{"formula": "tetragonal barium magnesium antimonide BaMgSb2", "sg": "I4/mmm, No. 139", "xc": "r2SCAN+rVV10", "magnetic moment per atom [Bohr magnetons per atom]": 0.00}
{"formula": "(01-12) rhombohedral intermetallic FeCo surface", "sg": "R-3m, No. 166", "xc": "DFT (r2SCAN)", "workfunction [eV]": 5.10}
{"formula": "monoclinic Mg2Ge3O8", "sg": "C2/m, No. 12", "xc": "MPB, on r2SCAN with the gap of HSE06", "min. pitch of two adjacent waveguides operating at 532 nm [nm]": 1310}
{"formula": "orthorhombic thallium metavanadate", "sg": "Pbcm, No. 57", "xc": "hybrid DFT (HSE06)", "remark": "without LO-TO splitting", "highest Γ-point phonon frequency [cm^-1]": 1017}
{"formula": "rhombohedral titanium molybdenum carbide Ti4MoC5", "sg": "R-3m, No. 166", "xc": "DFT (r2SCAN)", "ρph(300 K) along the best-conducting direction (r2SCAN, SOC-corrected where applicable) [μΩ·cm]": 36.48}
{"formula": "Na2CuP", "sg": "Cmcm", "xc": "r2SCAN+rVV10", "magnetic moment per atom [Bohr magnetons per atom]": 0.00}
{"formula": "orthorhombic strontium indium selenide SrIn2Se4", "sg": "Fddd, No. 70", "xc": "HSEsol", "formation energy [eV atom⁻¹]": -1.16}
{"formula": "ilmenite NaSbO3", "sg": "R-3", "xc": "DD-r2SCANH with spin-orbit coupling", "calculated energy gap [eV]": 6.49, "measured": "band gap = 3.6 eV (ilmenite)"}
{"formula": "orthorhombic zirconium boride Zr2B3", "sg": "Cmcm, No. 63", "xc": "r2SCAN, from the Fermi surface", "average plasma frequency ωp [eV]": 4.07}
{"formula": "AgZnGa", "sg": "P3m1", "xc": "DFT (r2SCAN)", "formation energy [eV atom⁻¹]": 0.04}
{"formula": "orthorhombic strontium yttrium oxide Sr2Y2O5", "sg": "Pbam, No. 55", "xc": "Boltzmann equation in r2SCAN", "coherence fraction κC/(κP + κC) at room temperature from r2SCAN BTE calculations [%]": 17.32, "highest-to-lowest directional ratio of lattice thermal conductivity κl at room temperature obtained by solving the BTE with r2SCAN force constants": 1.41, "smallest principal value of the lattice thermal conductivity tensor at room temperature from the Boltzmann transport equation with r²SCAN [W m⁻¹ K⁻¹]": 2.08, "average relative linewidth ⟨Γ/ω⟩ at room temperature from the r2SCAN phonon Boltzmann equation [%]": 4.19, "κl,avg at room temperature (r²SCAN) [W m⁻¹ K⁻¹]": 2.57}
{"formula": "monoclinic CoSnP2O8", "sg": "P21/m, No. 11", "xc": "r2SCAN+U", "calculated density [g/cm3]": 4.28, "ΔE vs. competing phases [meV atom⁻¹]": 34}
{"formula": "Fe2O(PO4)", "sg": "Pnma", "xc": "r2SCAN+U", "calculated energy gap [eV]": 1.41}
{"formula": "trigonal lithium zinc indium fluoride LiZnInF6", "sg": "P321, No. 150", "xc": "hybrid DFT (HSE06)", "calculated energy gap [eV]": 6.59}
{"formula": "cubic La3AsO", "sg": "Pm-3m, No. 221", "xc": "r2SCAN+rVV10", "shear elastic modulus [GPa]": 31, "Young's modulus of elasticity [GPa]": 84}
{"formula": "α-sodium ferrite", "case": "transition: Néel", "xc": "HSE06 fit to orders", "MFA antiferromagnetic ordering temperature T_N by total-energy mapping with the HSE06 hybrid functional [K]": 135, "θCW (HSE06, fit to magnetic configurations) [K]": 131, "spin-wave bandwidth (HSE06, total-energy mapping) [meV]": 22, "spin-wave velocity vsw from exchange constants fitted to magnetic orders in HSE06 [km/s]": 0.4}